Ag2CO3 [#11]
functional: r2SCAN
shortest distance from C to its first shell of neighbours: 1.283 Å
longest distance from C to its first shell of neighbours: 1.296 Å